crystal, case, method, result
the second transition state in the aqueous cleavage of the Al-As bond of Al(OH)2(H2O)-AsH2 (a cluster model of AlAs) by HF, "3 further explicit waters, etchant at 1 mol/L, a path on which the metal first binds the new group; at this point: 2 H transfers", ωB97M-V/SMD//B3LYP-D4, WBI(Al–As_leaving) 0.68; q_IAO(central Al) 1.42 e; IAO atomic charge on the departing As atom -0.04 e
Al(OH)₂(H₂O)-AsH₂ in water, before any attack on the bond shown by the dash, ωB97M-V/SMD//B3LYP-D4, WBI(Al–As_leaving) 0.82; q_IAO(central Al) 1.34 e; IAO atomic charge on the departing As atom -0.32 e; HOMO level -8.456 eV; LUMO energy (may be a diffuse state) 0.601 eV
first transition state (TS1) along the pathway by which HBr breaks the Al–As bond of Al(OH)₂(H₂O)-AsH₂ (a cluster representing AlAs) in water, "3 further explicit waters, etchant at 1 mol/L, its parts already together, direct path with no adduct; at this point: H transfer", ωB97M-V/SMD//B3LYP-D4, WBI(Al–As_leaving) 0.72; q_IAO(central Al) 1.40 e; IAO atomic charge on the departing As atom -0.02 e